Calculated properties

r2SCAN+rVV10 gives a surface F atom (bonded to Zr of the adsorbate; 0.7 Å above the adsorbate-free surface's top heavy atom) beside reacted ZrCp(NMe2)3 (split into C9H17FN2Zr (with F from the slab, with no bond to the surface) and C2H6N (on Si)) on α-cristobalite SiO2(101) with 4.9 F per nm² (coverage 0.61 per nm²) (remark: other products may be lower) a d(F–Zr_ads) of 1.98 Å.

harmonic transition-state theory on optB88-vdW//rev-vdW-DF2 gives the reaction Mo(CO)2* → Mo(CO)* + CO* on Si-terminated Mo5Si3(110) (remark: the same calculation in rev-vdW-DF2 missed its lab check on barriers; only an estimate, as no saddle converged) a decadic logarithm of the forward rate coefficient in s⁻¹ at 200 °C of 5.4, a decadic logarithm of the forward rate coefficient in s⁻¹ at 300 °C of 6.7, a decadic logarithm of the forward rate coefficient in s⁻¹ at 400 °C of 7.5 and a log₁₀(k_−1/s⁻¹), reverse step, per site with θ = 1 for each reacting adsorbate, T = 300 °C of 7.0.

r2SCAN with half a core hole predicts that an O atom (neighbours Ga at 1.88 Å (which has 4 O), Ga at 1.92 Å (4 O), Ga at 1.98 Å (4 O); 1.92 Å from the defect) at an O vacancy (charge +2; the missing O was bonded to 2 Ga and 2 Zn; nearest metals Ga at 1.8 Å, Ga at 2.4 Å, Zn at 2.5 Å, Zn at 2.8 Å and Zn at 2.8 Å) in amorphous oxide of Ga and Zn in the atomic ratio 1:1 (remark: such values missed their lab check; a learned potential made the glass; includes a lasting rearrangement of the glass) has a ΔE_onset (O K-edge XAS, relative to the same atom without the defect) of -0.07 eV and an O K-edge XAS centroid shift vs. the same atom in the defect-free structure of -0.30 eV.

HISS predicts that an N vacancy with added OH near the interface of Si3N4 on the polar faces of GaN (amorphous Si3N4 on GaN(0001) (Ga face), interface no. 1, 1.2 Å from the interface into the Si3N4) (remark: one site in one model; the passivant doesn't stay bonded at the defect; not checked against measurements) has a passivation ΔE referenced to molecular O2 and H2, midgap Fermi level of GaN, negative if exothermic of -6.70 eV and a reaction energy for defect + H2O → passivated defect + 1/2 H2 (negative if exothermic), Fermi level at midgap of GaN of -3.94 eV.

r2SCAN+rVV10 predicts that a gain peak (mostly the antisymmetric Ge-H stretch of GeH2 bonded to Ge) in the infrared difference spectrum (after less before, reacting groups only, field normal to the surface, 20 cm-1 line width) of the step Ge2H6(g) → Ge2H5* + H* (at the two atoms of one dimer (bare Ge and bare Ge)) on clean Si(001)-2×1 (2.4 nm² cell) (remark: the product may have lower forms) has a harmonic frequency of 2138 cm-1.

r2SCAN+rVV10 on r2SCAN geometries gives Ni interstitial in a-Zn2SiO4 (0 charge state, average over supercells) (remark: not checked against measurements; a learned potential made the glass; charge or spin leaves the guest in some cells) a diffusion barrier for 10 Å of travel starting at the global-minimum site of 1.96 eV.

HSE06 on r2SCAN+rVV10 geometries gives Sc,H-codoped t-ZrO2 (P42/nmc) with 6.25% Sc on the cation sublattice and 3.12% H on the anion sublattice (zero pressure, one Zr30Sc2O62H2 SQS) (remark: not checked against measurements) a highest occupied electronic level measured from that of the polar Pca2_1 structure, with energies lined up at the anions of 0.15 eV and a CBM position referenced to the CBM of the polar Pca21 phase, using anion alignment of 0.09 eV.

r2SCAN+rVV10 gives the removal of one surface atom as GaF3(g) on initially bare GaN(10-10), after replacing 1.0 N per nm² by 3 F each (0.99 nm² cell) (remark: not checked against measurements; an upper bound) a ΔE_rem (minimum over sites found, any ligands supplied by the surface) of 6.60 eV.

HSE06 predicts that F on O's site next to In on Hf's site in monoclinic HfO2 in P21/c (on the O site with 3 Hf neighbours at a mean 2.08 Å, net spin 1 μB at charge -1 and 0 μB at charge -2) (remark: one charge is never the lowest (negative U); it has rearranged away from the named sites; such energies were too low in their lab check) has a Franck-Condon photoionization energy for electron release from charge -2 of 3.37 eV.

PBEsol predicts that diffusion of interstitial Au in alpha-quartz GeO2 in P3121 (path: the lowest for long-range travel along one line, charge +1) (remark: a rival form or path lies close; not checked against measurements) has a lowest principal component of the activation elastic dipole tensor, transition state minus the orientation average of the ground state (positive if the crystal expands) of -3.5 eV, an intermediate principal component of the activation elastic dipole, saddle point minus orientation-averaged ground state (positive if it expands the crystal) of 1.5 eV and a highest principal value of the activation elastic dipole tensor (saddle point minus orientation-averaged ground state, positive for expansion) of 4.4 eV.

RPBE//r2SCAN+rVV10 gives the reaction Sc(SCH3)3* → Sc vacancy + Sc(SCH3)3(g) at a top Sc atom (originally bonded to 5 F) on ScF3(100), fivefold site (simulation cell with a 1.62 nm² cross-section parallel to the surface) (remark: not checked against measurements; a state may be metastable; includes a rearrangement of the surface; the vacancy's form may be peculiar to r2SCAN+rVV10) an etch product desorption energy of 3.56 eV.

RPBE gives a single W_ad on Mo(110) + 0.5 ML O (2×1 adlayer in 3-fold hollows) (with any surface reaction taken into account) (remark: the same calculation in r2SCAN+rVV10 missed its lab check; it reacts with the surface, and a lower structure may well be missing) an adatom binding energy Eb, free-atom reference (positive = bound) of 5.44 eV.

PBE0-D3(BJ)//ωB97X-D3(BJ) predicts that the reactant complex of the gas-phase protolysis WCl5 + CH3CH2OH → W(CH3CH2O)Cl4 + HCl (doublet) (remark: not checked against measurements; strong spin-orbit coupling is left out) has a ΔH_298 with respect to the isolated reactants of -82.3 kJ/mol.

optB88-vdW//rev-vdW-DF2 predicts that the formation of cyclo[CH(Si)CHCHCHCH]* and Cl* from cyclo[CH(SiCl)CHCHCHCH]* on the Sc/Si-terminated ScSi(010) slab (bulk axes c < a < b) (remark: the same calculation in rev-vdW-DF2 missed its lab check) has a barrier height from the adsorbed reactant to the transition state of 0.00 eV.

r²SCAN predicts that InGaZnO4 (R3m) doped with tin to 7.7×10²⁰ atoms/cm³ (6.25% of the zinc sites) (crystal with separate Ga and Zn layers, neutral dopants in a periodic supercell, undoped r2SCAN lattice parameters, without SOC) (remark: the same calculation in HSE06 missed its lab check) has an optical effective mass along the c axis (undoped host, rigid bands, same electron concentration) of 0.606 m_0 and an in-plane (⊥ c) electron optical mass for the rigid-band host at equal carrier concentration of 0.458 m_0.

LAK on r2SCAN geometries predicts that an O atom (bonded to 2 In and 2 Zn; 3.61 Å from the defect) at an O vacancy (charge +2; the missing O was bonded to 4 Zn; nearest metals Zn at 2.0 Å, Zn at 2.4 Å, Zn at 2.8 Å, Zn at 2.8 Å and Zn at 3.1 Å) in amorphous In-Zn oxide (In:Zn = 1:2) (remark: such values missed their lab check; a learned potential made the glass; includes a lasting rearrangement of the glass) has a NQCC C_Q for ¹⁷O of 3.13 MHz.